Calculated properties

crystal	case	theory	remark	¹⁷O quadrupolar coupling constant C_Q [MHz]
a-InGaZnO4 (cooling rate 270 K/ps)	O atom (bonded to 1 In, 1 Ga and 2 Zn at 1.88 to 2.39 Å), defect-free, quenched sample 5	HSE06 on r2SCAN geometries	such values missed their lab check; a learned potential made the glass	-1.15